When rhombohedral Al8Ni7Sr (R3m) (compare: mixture) is calculated with PBEsol against the same mixture relaxed again, the formation energy with respect to competing phases (PBEsol) is 47 meV/atom. When Ta3Ru8Sn5 (P4/mmm) (compare: mixture) is calculated with PBEsol against the same mixture relaxed again, the formation energy with respect to competing phases (PBEsol) is 32 meV/atom. We ran PBEsol against the same mixture relaxed again on hexagonal BeSiSr (P6_3/mmc) (compare: mixture) and found that its formation energy with respect to competing phases (PBEsol) is 64 meV/atom. We ran PBEsol against the same mixture relaxed again on tetragonal SSc2Si2SrY2 (P4/nmm) (compare: mixture) and found that its formation energy with respect to competing phases (PBEsol) is 22 meV/atom. When YIrAl2 (Cmcm) (compare: mixture) is calculated with PBEsol against the same mixture relaxed again, the formation energy with respect to competing phases (PBEsol) is 51 meV/atom. We ran PBEsol against the same mixture relaxed again on Ba10Au3I17 (P21/m) (compare: mixture) and found that its formation energy with respect to competing phases (PBEsol) is 38 meV/atom. We ran PBEsol against the same mixture relaxed again on monoclinic Se8Ta3W (Cm) (compare: mixture) and found that its formation energy with respect to competing phases (PBEsol) is 2 meV/atom. We ran PBEsol against the same mixture relaxed again on hexagonal BaCu18LaMg4 (P-6m2) (compare: mixture) and found that its formation energy with respect to competing phases (PBEsol) is 12 meV/atom.